| Compound | Space group | Method | Electric field gradient (EFG) V_zz at calcium nuclei [×10²¹ V/m²] | η of the EFG at Ca | Absolute value of the nuclear quadrupole coupling constant of calcium [MHz] | Ca NQR frequency ν_NQR (highest line) [MHz] |
|---|---|---|---|---|---|---|
| CaC2O4·3H2O | P-1 | r²SCAN+rVV10 | -0.89 | 0.30 | 0.876 | 0.186 |